{"compound": "a-In-Ga-O (cation ratio In:Ga = 1:5)", "system": "O atom (bonded to 3 Ga; 2.76 Å from the defect) at an O vacancy (charge 0; the missing O was bonded to 4 Ga; nearest metals Ga at 1.5 Å, Ga at 2.0 Å, Ga at 2.3 Å, Ga at 2.4 Å and Ga at 3.3 Å)", "method": "r²SCAN", "remark": "not checked against measurements; a learned potential made the glass; with the core hole its sign may differ", "initial-state O 1s core-level shift (CLS) from the mean O binding energy in the defect-free film [eV]": -0.64, "O 1s BE shift (initial state only, same atom, defective minus pristine) [eV]": -0.16}
{"compound": "C on Si's site with added H near the interface of nitrided SiO2 on 4H-SiC(11-20)", "system": "0.9 Å into the 4H-SiC from interface 1", "method": "HSE", "remark": "one site in one model; not checked against measurements", "energy gain on capture of a free H atom (positive if bound) without change of the charge state -1 [eV]": 3.78, "hydrogen binding energy referenced to the isolated atom in the n-type limit (Fermi energy at the CBM of 4H-SiC, positive if favorable) [eV]": 3.50}
{"compound": "gaseous Rh(hfac)(C2H4)", "system": "name: (ethylene)(hexafluoroacetylacetonato)rhodium", "method": "binary-encounter-Bethe (BEB) theory on Hartree-Fock orbitals with an ωB97M-V threshold", "remark": "not checked against measurements", "total EI cross section (10 eV) [Å²]": 0.242, "total EI cross section (12 eV) [Å²]": 0.863, "total EI cross section (15 eV) [Å²]": 2.39, "total EI cross section (20 eV) [Å²]": 5.74}
{"compound": "F on O's site in amorphous In-Ga oxide (In:Ga = 1:1)", "system": "at an O site originally bonded to Ga at 1.84 Å, Ga at 1.84 Å, In at 2.18 Å, Fermi level at the conduction band minimum, against ½F2 and ½O2", "method": "r²SCAN", "remark": "a learned potential made the glass; not checked against measurements; one site in one model; includes a lasting rearrangement of the glass", "E_form, charge state +1 [eV]": -0.56}